monoclinic Pt2Pd5 (C2/m) by PET-OMAD-S (machine-learned potential) => formation energy -0.03 eV per atom
La2Pt2SbP (P3m1) by GGA-PBEsol => formation energy -1.23 eV per atom
tetragonal La3V2N6 (I4/mmm) by GGA-PBEsol => formation energy -1.44 eV per atom
LuAlF6 (Fm-3m) by HSE06 => formation energy -4.00 eV per atom
trigonal YbAl2Si2 (P-3m1) by MS-PBEl (remark: doubtful: it includes the strain energy of another functional's geometry) => formation energy -0.31 eV per atom
monoclinic MgCd2Te3 (Cc) by r2SCAN+rVV10 (remark: doubtful: it includes the strain energy of another functional's geometry) => formation energy -0.68 eV per atom
rhombohedral Mg3CdPdPtCu6 (R3m) by GGA-PBEsol => formation energy -0.27 eV per atom
rhombohedral ordered Hf2Zr1.5Ti1.5Cu (R-3m) by SOGGA => formation energy 0.08 eV per atom
monoclinic La2W3O12 (C2/c) by BLYP (remark: doubtful: it includes the strain energy of another functional's geometry) => formation energy -2.85 eV per atom [observed: formation enthalpy = -2.768 eV/atom]
Mo2AsS2 (P21/m) by PET-OMAD-S (machine-learned potential) => formation energy -0.68 eV per atom
monoclinic CaPtSi (P21/c) by PET-MAD-S 1.6 (machine-learned potential) => formation energy -1.04 eV per atom
Ti2PdZn (I4/mmm) by PET-MAD-S 1.6 (machine-learned potential) => formation energy -0.38 eV per atom
monoclinic Ag2N2C2SO (Pm) by MS0 (remark: doubtful: it includes the strain energy of another functional's geometry) => formation energy 0.10 eV per atom
cubic LiCu2Si (Fm-3m) by PBEsol+D3(BJ) (remark: doubtful: it includes the strain energy of another functional's geometry) => formation energy -0.30 eV per atom
monoclinic ordered SrMgSi0.5Sn0.5 (P21/m) by optB86b-vdW (remark: doubtful: it includes the strain energy of another functional's geometry) => formation energy -0.52 eV per atom
trigonal Ba2SH2 (P-3m1) by HSE06 => formation energy -1.26 eV per atom
tetragonal Nb2FeNiSn2 (I-42d) by MACE-MPA-0 (machine-learned potential) => formation energy -0.24 eV per atom
hexagonal BaGa4O7 (P63/m) by HSE06 => formation energy -2.18 eV per atom
monoclinic Mg4Pd6SnPb (C2/m) by rev-vdW-DF2 (remark: doubtful: it includes the strain energy of another functional's geometry) => formation energy -0.44 eV per atom
monoclinic Ti3Rh2Pt2 (C2/m) by GGA-PBEsol => formation energy -0.84 eV per atom
hexagonal Zr3Ti3CoSe2 (P-62m) by MACE-MPA-0 (machine-learned potential) => formation energy -0.72 eV per atom
Sr2V2O7 (C2/m) by HSE06 => formation energy -2.88 eV per atom
LiMgBN2 (I-4m2) by HSE06 => formation energy -0.97 eV per atom
Cu2TiF6 (P-31m) by r²SCAN => formation energy -2.55 eV per atom
monoclinic SbVS4 (C2/m) by r2SCAN+rVV10 (remark: doubtful: it includes the strain energy of another functional's geometry) => formation energy -0.71 eV per atom
hexagonal MgZrAl (P-62m) by HSE06 (remark: doubtful: it includes the strain energy of another functional's geometry) => formation energy -0.25 eV per atom
Cs4RhO4 (C2/m) by r2SCAN+D3(BJ)-ATM => formation energy -1.32 eV per atom
monoclinic ZrNb2Te6 (C2/m) by optB86b-vdW (remark: doubtful: it includes the strain energy of another functional's geometry) => formation energy -0.56 eV per atom
orthorhombic Au5CuNi3 (Fmm2) by r²SCAN (remark: doubtful: it includes the strain energy of another functional's geometry) => formation energy 0.09 eV per atom
trigonal Sc3AgIn2 (P-3m1) by PET-OMat-S (machine-learned potential) => formation energy -0.40 eV per atom
orthorhombic U4SbPN4 (Cmmm) by GGA-PBEsol => formation energy -1.18 eV per atom
tetragonal ordered AuBr0.5I0.5 (P42cm) by r2SCAN+D3(BJ) => formation energy -0.24 eV per atom